DFT results

Formula; System; Method; Remark; Quadrupole coupling C_Q of ¹¹⁵In [MHz]
amorphous mixed oxide of indium, gallium and zinc in the atomic proportions 3:1:1; "In atom (bonded to 5 O; 3.88 Å from the defect) at an O vacancy (charge 0; the missing O was bonded to 2 In and 1 Ga; nearest metals In at 1.4 Å, Ga at 1.8 Å, In at 2.9 Å, In at 3.3 Å and Zn at 3.5 Å)"; HSE06 on r2SCAN geometries; "such values missed their lab check, which had only other elements; a learned potential made the glass; includes a lasting rearrangement of the glass"; 319
amorphous In-Zn-O with In:Zn = 5:1; In atom (bonded to 6 O at 2.09 to 2.35 Å), quenched, defect-free, sample ID 3; HSE06 on r2SCAN geometries; "such values missed their lab check, which had only other elements; a learned potential made the glass"; 206